Computed values

formula, symmetry, system, theory, remark, result
Al3Ru4Ta, #229, -, r²SCAN, -, magnetization M 0.0 μB/atom
cubic Pt (110) on trigonal CaI2 (0001), -, -, r2SCAN+rVV10, -, shortest distance across the interface 2.63 angstrom; potential step due to the interface dipole 1.15 eV
cubic PtIn2 (111) on hexagonal GaS (0001), -, -, r2SCAN+rVV10, this method failed a lab check: work of separation, work of interfacial separation 0.350 J m⁻²
cubic LiI (110)/tetragonal CdGeAs2 (101) heterostructure, -, -, r2SCAN+rVV10 with HSE06 band edges, -, band offset VBM(LiI) − VBM(CdGeAs2) -1.43 eV; band offset CBM(LiI) − CBM(CdGeAs2) 3.08 eV
"cubic Ag (111)/cubic BeS (100) interface, coincidence cell 2", -, -, r2SCAN+rVV10 with HSE06 band edges, this method failed a lab check: a barrier's change between two metals on one substrate, electron injection barrier 2.25 eV; hole injection barrier 1.83 eV
"interface of In0.3125Ga0.6875As0.1875Sb0.8125 with AlSb, pseudomorphic on GaSb(001)", -, -, HSE06 + spin-orbit coupling, -, band offset CBM(AlSb) − CBM(In0.3125Ga0.6875As0.1875Sb0.8125) 0.768 eV; band offset VBM(In0.3125Ga0.6875As0.1875Sb0.8125) − VBM(AlSb) 0.396 eV; theoretical band gap of In0.3125Ga0.6875As0.1875Sb0.8125 0.292 eV; theoretical band gap of AlSb 1.46 eV
I4/mcm CoSn2(101) on I4/mmm Ba2PbO4(001), -, -, r2SCAN+rVV10, this method failed a lab check: work of separation, work of interfacial separation 0.904 J m⁻²
Tc2LuGeC, #63, -, r²SCAN, -, magnetization M 0.0 μB/atom
Ta5Ga2N, I4/mmm, (107) surface, r²SCAN, -, workfunction 4.7 eV
hexagonal ZnO (10-10) on SiO2 (110) [I-42d], -, -, r2SCAN+rVV10, -, shortest distance across the interface 1.64 angstrom
"cubic InTe (111)/cubic CdF2 (110) interface, coincidence cell 3", -, -, r2SCAN+rVV10 with HSE06 band edges, this method failed a lab check: a barrier's change between two metals on one substrate, electron injection barrier 0.426 eV; hole injection barrier 4.80 eV
InSe (0001) [P6_3/mmc]/cubic CaF2 (111) heterostructure, -, -, r2SCAN+rVV10 with HSE06 band edges, -, band offset VBM(InSe) − VBM(CaF2) 4.00 eV; band offset CBM(InSe) − CBM(CaF2) -4.37 eV
cubic ScPd3 (100)/cubic SrTiO3 (100) interface, -, -, r2SCAN+rVV10 with HSE06 band edges, this method failed a lab check: a barrier's change between two metals on one substrate, electron injection barrier 0.168 eV; hole injection barrier 3.17 eV
"cubic NaBr (100)/cubic LaP (100) heterostructure, coincidence cell 2", -, -, r2SCAN+rVV10 with HSE06 band edges, -, band offset VBM(NaBr) − VBM(LaP) -3.16 eV; band offset CBM(NaBr) − CBM(LaP) 2.11 eV
orthorhombic Pd3B (010)/orthorhombic AlGaN2 (100) [wurtzite (11-20)] interface, -, -, r2SCAN+rVV10 with HSE06 band edges, this method failed a lab check: a barrier's change between two metals on one substrate, electron injection barrier 2.34 eV; hole injection barrier 2.05 eV
Pm-3n Nb3Pt(100) on Fm-3m SrO(100), -, -, r2SCAN+rVV10, this method failed a lab check: work of separation, work of interfacial separation 1.69 J m⁻²